Simulation summary

Within r²SCAN, Eu1 O6 Sb1 Si1 [P312] is found to have a formation energy from the elements of -2.50 eV per atom.

Within HSEsol, Cs1 Li1 Se1 [P4/nmm] is found to have a formation energy from the elements of -1.33 eV per atom.

Bi1 Rb1 S4 Zr1 [P2/m] was studied in r2SCAN+rVV10, where its calculated E_gap equals 1.48 eV.

Li1 Mn3 Pt2 Sn3 [Imm2] was studied in r²SCAN, where its formation energy from the elements equals -0.34 eV per atom.